Simulation summary

r²SCAN run on tetragonal InCe₂Ge₂ [No. 127] finished: magnetic moment per atom = 0.0 Bohr magnetons per atom